{"compound": "BTi", "space_group": "Pnma", "system": "neutral B vacancy, in the titanium-rich limit, using a cell of 32 atoms", "method": "MACE-MPA-0 (machine-learned potential)", "formation enthalpy [eV]": 1.23}
{"compound": "CN4Ti5", "space_group": "C2/m", "system": "neutral N vacancy (site 1 of 2), 30-atom cell, μi = μi(pure element)", "method": "PET-OMat-S (machine-learned potential)", "formation enthalpy [eV]": 2.65}